Computed values

m-HfO2, complex formed by zirconium at the hafnium position and a hafnium vacancy defect; r²SCAN (remark: Zr_Hf–v_Hf(-4) may not be converged; v_Hf(-4) may not be converged); binding energy (positive if they attract) (Zr_Hf(0) + v_Hf(-4) → Zr_Hf–v_Hf(-4)): 0.17 eV